Q: What does HSE06+D3(BJ) give for ordered SnS1.5Se0.5 (P-3m1)?
A: The enthalpy of formation is -0.57 eV atom⁻¹.

Q: What does rVV10 give for S7Se3Sn3V2 (P3m1)?
A: The cell volume per atom is 22.5 Å3/atom.

Task: estimate the PET-OMAD-S+D3(BJ) (machine-learned potential) result for Ba4BrCl3Se2 (Cm).
Answer: GH 14.71 GPa, Young's modulus (Voigt–Reuss–Hill average) 38.88 GPa, ν_VRH 0.321, longitudinal acoustic velocity (polycrystalline average) 3.494 km/s, speed of sound (shear waves, polycrystal) 1.794 km/s and θD^el 187.5 K

Task: estimate the LDA result for PbGeTe4 (I422) (remark: without LO-TO splitting).
Answer: highest phonon wavenumber at q = 0 (without LO–TO splitting) 162 cm⁻¹